w-AlN, $\mathrm{Zr_{Al}}$–$\mathrm{Hf_{Al}}$ pair, charge 0, spin 1, about Cs symmetry, nucleus: N with 2 Al at 1.82 Å, 1 Hf at 2.10 Å and 1 Zr at 2.11 Å, 2.11 Å from the atom with the most spin
functional: hybrid DFT (HSE06)
remark: the ground state is unsure
net p spin on the atom (in its PAW sphere): 0.016 electrons

vacuum-separated Hf$_{0.5}$Zr$_{0.5}$O$_{2}$ (100) slab containing 8 cation planes and constructed from the tetragonal structure (space group P42/nmc), orientation given in the axes of a 3.6 × 3.6 × 5.2 Å cell, Hf planes alternating with Zr planes, 3 HCl per surface, in-plane cell area 37 Å²
functional: r²SCAN+rVV10
remark: not checked against measurements
mean bond length of Cl bound to 1 cation (at the surface): 2.47 Å
mean Bader charge of Cl bound to 1 cation (at the surface): -0.66 e
mean bond length of Cl bound to 3 cations (at the surface): 2.79 Å
mean Bader charge of Cl bound to 3 cations (at the surface): -0.71 e
mean bond length of O bound to 3 cations (at the surface): 2.09 Å
mean Bader charge of O bound to 3 cations (at the surface): -1.30 e

monoclinic HfO$_{2}$, $\mathrm{Lu_{Hf}}$–$\mathrm{Al_{Hf}}$ pair, charge -1, spin 1/2, about C1 symmetry, nucleus: Hf with 7 O at 2.03 to 2.28 Å, 3.72 Å from the atom with the most spin
functional: DD-PBE0 on HSE06 geometries
remark: this charge is never the stable one; the isotropic part lacks core polarization
isotropic ¹⁷⁷Hf hyperfine coupling a: -3.73 MHz
axial ¹⁷⁷Hf hyperfine coupling b (A∥ = a + 2b): 1.05 MHz

wurtzite GaN, $\mathrm{Sn_{Ga}}$–$\mathrm{O_{N}}$ pair, charge 0, Cs symmetry, local vibrational mode: the only one, in a phonon gap
functional: DFT (r2SCAN)
remark: its lab check passed, but had no case like this
harmonic wavenumber: 357 cm-1
harmonic wavenumber (¹⁸O in place of ¹⁶O at the defect's O): 353 cm-1

tetragonal SrTiO$_{3}$, $\mathrm{Tc_{Ti}}$ defect, μ$_{tot}$(q = +3) = 0 μB, μ$_{tot}$(q = +2) = 1 μB
functional: hybrid DFT (HSE06)
remark: depends on the cell's size; may include a distortion of the host itself
transition level above valence band (+3/+2): 1.17 eV
transition level below conduction band (+3/+2): 2.18 eV

OsSi [Pm-3m], self-supporting film (orientation (111), thickness 2.97 nm), thickness 35 atomic layers, two Si-terminated surfaces, T = 300 K, I ∥ [1-21]
functional: RPBE on rescaled r²SCAN geometries
remark: not checked against measurements
ballistic conductance per width (Fermi level shifted by -0.2 eV): 18.9 G₀/nm
ballistic conductance per width (Fermi level shifted by -0.1 eV): 16.8 G₀/nm
ballistic conductance per width (Fermi level shifted by +0.1 eV): 14.6 G₀/nm
ballistic conductance per width (Fermi level shifted by +0.2 eV): 13.3 G₀/nm

rock salt Al0.67Sc0.33N with As on 4.17% of the anion sites, stress-free, one quasi-random Al32Sc16N46As2 cell
functional: DFT (PBEsol)
remark: the same calculation in r2SCAN+rVV10 missed its lab check
energy relative to the wurtzite phase: 121.1 meV per formula unit

amorphous SiO$_{2}$ surface with 2.1 trimethylsiloxy and 2.1 OH groups per nm², band of the rock of CH3 bonded to Si (the 3rd highest in wavenumber of 3 such; 4 modes per cell), in-plane cell area of 1.5 nm²
functional: DFT (PBEsol)
remark: such values missed their lab check in r2SCAN+rVV10; one small patch, and a learned potential made the glass
harmonic wavenumber (intensity-weighted mean): 653 cm-1

wurtzite AlN co-doped with Ga (12.5% of cation sites) and Lu (12.5% of cation sites), 0 GPa, Al$_{36}$Ga$_{6}$Lu$_{6}$N$_{48}$ quasirandom supercell, single configuration
functional: r²SCAN+rVV10
mean bond length of Lu: 2.134 Å

reaction YCl$_{3}$(g) + SiH$_{2}$Cl$_{2}$(g) → Y(SiHCl$_{2}$)Cl$_{2}$(g) + HCl(g)
functional: collision-limit rate theory on ωB97M-V//ωB97X-D3(BJ)
remark: not checked against measurements; no saddle was found, and the real rate may be far lower; a species has a lower isomer; an atom bridges the metal and another atom in the product
log10 of an upper bound on the reaction probability per collision (100 °C, high-pressure limit): -21.8
log10 of an upper bound on the reaction probability per collision (200 °C, high-pressure limit): -17.3
log10 of an upper bound on the reaction probability per collision (300 °C, high-pressure limit): -14.3
log10 of an upper bound on the reaction probability per collision (400 °C, high-pressure limit): -12.2

a perfect crystal of hcp Ru, pulled normal to (11-21) at 0 K with the lateral lattice held and no shear, in its smallest cell, which allows no slip, tension positive
functional: RPBE
normal stress (at 30% strain): 36.8 GPa

HCHO on the (110) surface of molybdenum precovered with 8.9 chlorine atoms per nm², in-plane cell area 1.12 nm²
functional: RPBE//rev-vdW-DF2
remark: the same calculation in rev-vdW-DF2 missed its lab check on clean surfaces; the layer rearranges into a higher form than its reference, and a lower one may exist
adsorption energy (negative if bound): 0.57 eV
change in adsorption energy from the clean surface (positive if weaker): 2.14 eV